isolated h-BN monolayer, one impact of a neutral 5 eV O atom, incident along the normal, aimed at a point 0.1 Å from the highest B atom, on a line that passes 0.10 Å from B at the top and 1.38 Å from N at the top, slab at 0 K, at the moment of the greatest force on the projectile by r²SCAN (remark: not checked against measurements; one trajectory, not a mean) → potential energy (relative to the slab at rest and the projectile far away) 3.10 eV